{"formula": "orthorhombic AsNb10Sn3Ta2", "sg": "Pmmm", "xc": "HSEsol", "electronic density of states near the Fermi level (within about 0.4 eV) [states/eV per atom]": 0.738}
{"formula": "tetragonal AlFeMnMo", "sg": "P4mm", "xc": "DFT-r2SCAN", "electronic density of states near the Fermi level (within about 0.4 eV) [states/eV per atom]": 0.466}
{"formula": "NbMo2SSe5", "case": "neutral S-on-Se antisite (site 2 of 5) in a sheet, 27-atom cell", "xc": "rev-vdW-DF2", "electronic density of states near the Fermi level (within about 0.4 eV) [states/eV per atom]": 0.383}
{"formula": "monoclinic CGeSi2", "sg": "Pm", "case": "neutral Si-site vacancy (site 3 of 8), 32-atom supercell", "xc": "DFT-r2SCAN", "electronic density of states near the Fermi level (within about 0.4 eV) [states/eV per atom]": 0.182}